According to rev-vdW-DF2, a 2D sheet of tungsten disulphide (WS2) has a lattice constant a of 3.169 Å, a mean distance to the nearest neighbour of 2.416 Å and a height between the outermost atoms of 3.155 Å.

At the revPBE+D3 level, a 2D sheet of SnSSe (two layers, turned 180°, Se over S) (remark: doubtful) shows an ionization potential of 6.54 eV.